Simulation summary

Calculations on RbK3In2Br6 in C2/m with r2SCAN + SOC yield a r²SCAN bandgap including SOC of 3.34 eV.
With r2SCAN + SOC, we obtain for monoclinic Ca2 O6 Rh1 V1 in P21/c a r²SCAN bandgap including SOC of 0.60 eV.